{"formula": "Ti4NbAu3", "sg": "No. 123", "xc": "r²SCAN", "enthalpy of formation [eV/atom]": -0.32}